Computed values

When the (41-53) twin boundary in WC-type TaN is calculated with r²SCAN (remark: not checked against measurements; a lower structure may exist), the work of separation to the crystal's plain, relaxed faces is 3.58 J/m².